Computed values

With r²SCAN+rVV10, we obtain for a neutral Se vacancy in Zn5Te4Se in I-4 (Se-rich) a formation enthalpy of 3.91 eV.
With r²SCAN, we obtain for a neutral S vacancy in Ag2HgGeTe2S2 in C2 (S-rich) a formation enthalpy of 1.50 eV.
Calculations on the point defect Vac$_\text{Zn}$[0] in triclinic AgZn$_3$InS$_5$ in P1 (Zn-rich) with r²SCAN yield a formation enthalpy of 3.90 eV.
Calculations on the point defect Vac$_\text{N}$[0] in tetragonal MgAl$_2$GeN$_4$ in I$\bar{4}$2m (N-rich) with r²SCAN yield a formation enthalpy of 4.83 eV.
With r²SCAN+rVV10, we obtain for a neutral Sb vacancy in InSbSe2 in R-3m (Sb-rich) a formation enthalpy of -0.19 eV.
With r²SCAN+rVV10, we obtain for the point defect Vac$_\text{Sb}$[0] in rhombohedral CaSb$_2$Te$_4$ in R$\bar{3}$m (Sb-rich) a formation enthalpy of 1.50 eV.
Calculations on the point defect Vac$_\text{O}$[0] in orthorhombic Ho$_2$PdO$_4$ in Cmce (O-rich) with r²SCAN yield a formation enthalpy of 2.94 eV.
Calculations on the point defect Vac$_\text{Sb}$[0] in hexagonal Ca$_2$Rh$_{12}$Sb$_7$ in P$\bar{6}$ (Sb-rich) with r²SCAN yield a formation enthalpy of 3.13 eV.
Calculations on the point defect Vac$_\text{Sr}$[0] in monoclinic SrP$_3$ in C2/m (Sr-rich) with r²SCAN yield a formation enthalpy of 3.94 eV.
Calculations on the point defect Vac$_\text{O}$[0] in cubic TiSiO$_4$ (titanium orthosilicate) in F$\bar{4}$3m (O-rich) with HSE06 yield a formation enthalpy of 5.63 eV.
Calculations on the point defect Vac$_\text{Sn}$[0] in tetragonal Ca$_3$SnTe$_4$ in P4/mmm (Sn-rich) with r²SCAN yield a formation enthalpy of 0.65 eV.
With r²SCAN, we obtain for the point defect Vac$_\text{Al}$[0] in tetragonal AlTiN$_2$ in P4/mmm (Al-rich) a formation enthalpy of -0.83 eV.
Calculations on a neutral O vacancy in Sm2O2Te in I4/mmm (O-rich) with r²SCAN yield a formation enthalpy of 6.65 eV.
Calculations on the point defect Vac$_\text{Ca}$[0] in weberite calcium pyroantimonate (Ca-rich) with r²SCAN yield a formation enthalpy of 10.45 eV.
With r²SCAN+rVV10, we obtain for the point defect Vac$_\text{Ga}$[0] in trigonal Mg$_2$Ga$_2$Se$_3$S$_2$ in P$\bar{3}$m1 (Ga-rich) a formation enthalpy of 3.78 eV.
Calculations on a neutral S vacancy in Rb2CuTaS4 in Fddd (S-rich) with r²SCAN yield a formation enthalpy of 3.76 eV.
With r²SCAN, we obtain for a neutral W vacancy in CsTbW2O8 in C2/c (W-rich) a formation enthalpy of 13.42 eV.
With r²SCAN, we obtain for the point defect Vac$_\text{Sr}$[0] in orthorhombic Sr$_2$Pt$_2$Sn in Fdd2 (Sr-rich) a formation enthalpy of 2.17 eV.
Calculations on the point defect Vac$_\text{Se}$[0] in orthorhombic Si$_2$Se in Cmcm (Se-rich) with r²SCAN yield a formation enthalpy of 2.58 eV.
Calculations on a neutral Te vacancy in chalcopyrite CuGaTe2 in I-42d (Te-rich) with r²SCAN yield a formation enthalpy of 2.69 eV.
Calculations on the point defect Vac$_\text{N}$[0] in tetragonal Ti$_4$N$_5$ in I4/m (N-rich) with r²SCAN yield a formation enthalpy of 1.50 eV.
With r²SCAN, we obtain for a neutral Mn vacancy in Mn2Pt5Zn in Pbam (Mn-rich) a formation enthalpy of 2.66 eV.
With r²SCAN, we obtain for a neutral Sr vacancy in SrZnO2 in Pnma (Sr-rich) a formation enthalpy of 8.02 eV.
With r²SCAN, we obtain for the point defect Vac$_\text{Rh}$[0] in cubic Sc$_2$OsRh in Fm$\bar{3}$m (Rh-rich) a formation enthalpy of 2.42 eV.